Computed values

We ran r²SCAN+rVV10 on an M-phase (P21/c) Hf0.5Zr0.5O2 (100) film with 6 layers of metal ions and vacuum on both sides (alternate-plane Hf/Zr ordering, 2×1 lateral supercell, bare surfaces) (remark: not checked against measurements) and found that its diagonal component of the surface stress tensor along the 10.42 Å cell edge (tension positive) is 0.75 N/m, its surface stress perpendicular to the 10.42 Å cell edge (tensile positive) is -0.53 N/m and its magnitude of the surface stress fxy (x along the 10.42 Å cell edge) is 0.00 N/m.